Calculated properties

LiBeAsO4 [I-4]; r²SCAN; hole mass (in the ab plane) 3.6 m_e; hole mass (along c) 5.6 m_e
TiCuGa [P-6m2]; r²SCAN; field gradient Vzz (Ti) -6.01 ×10²¹ V/m²; field gradient's asymmetry (Ti) 0.06; quadrupole coupling size (Ti) 35.9 MHz; highest NQR line (Ti) 7.69 MHz; field gradient Vzz (Cu) 2.36 ×10²¹ V/m²; field gradient's asymmetry (Cu) 0.02